compound & case & method & remark & result \\
\hline
reaction Mo((CH3)3CN)2(N(CH3)2)2* → Mo((CH3)3CN)2(N(CH3)2)* + N(CH3)2* on Mo(110) precovered with 3.4 C2H5 per nm² & supercell area of 1.75 nm² & rev-vdW-DF2 & this method missed its lab check on clean surfaces' barriers; the barrier may be too high, as the path starts above the reactants' lowest state & apparent activation energy relative to the gas-phase reactant -1.79 eV; coverage-induced shift of the transition-state energy from its clean-surface value, both relative to the gas phase 2.17 eV \\
Ru(acac)3* → Ru(CH3C(O)CHC(CH2)O)(acac)2* + H* on Ru(10-11) & acac: acetylacetonate & optB88-vdW//rev-vdW-DF2 & the same calculation in rev-vdW-DF2 missed its lab check; the barrier may be far too high, as the path may not begin at the reactant's lowest pose & apparent activation energy relative to the gas-phase reactant -4.87 eV \\
dissociation of adsorbed RhCl(PF3)2 into adsorbed Rh(PF3)2 and Cl on NH-precovered Rh(111) (3.8 NH per nm²) & supercell area of 1.57 nm² & r²SCAN+rVV10//rev-vdW-DF2 & the same calculation in rev-vdW-DF2 missed its lab check on clean surfaces' barriers; the slab's lower magnetic state isn't used & apparent activation energy relative to the gas-phase reactant -3.25 eV; coverage-induced shift of the transition-state energy from its clean-surface value, both relative to the gas phase 0.41 eV \\